Simulation summary

[DD-PBE0 on HSE06 geometries] rutile titanium(IV) oxide, platinum replacing titanium, charge +2, spin 1, about C1 symmetry, nucleus: Pt with 6 O at 1.91 to 1.97 Å, part of the defect, 1.91 Å from the atom with the most spin (remark: transition-metal guests' couplings missed their lab check; the orbital term is left out, and may be large): axial ¹⁹⁵Pt hyperfine coupling b (A∥ = a + 2b) = 67.1 MHz
[DD-PBE0 on HSE06 geometries] 4H-carborundum, platinum replacing silicon, 4H polytype, charge -2, spin 1, on the hexagonal site of Si, about C3v symmetry, nucleus: Pt with 4 C at 2.09 to 2.13 Å, part of the defect and with the most spin (remark: transition-metal guests' couplings missed their lab check; the ground state is unsure; the orbital term is left out, and may be large): axial ¹⁹⁵Pt hyperfine coupling b (A∥ = a + 2b) = -154 MHz